At the PET-OMAD-S+D3(BJ) (machine-learned potential) level, Ga2TeSe (space group P-3m1) (remark: without LO-TO splitting) shows an ω_max(Γ) of 295 cm^-1.

According to DFT-HSE06, HfMoCo₂Si₄ (space group Pmmm, orthorhombic) (remark: without LO-TO splitting) has an ω_max(Γ) of 419 cm^-1.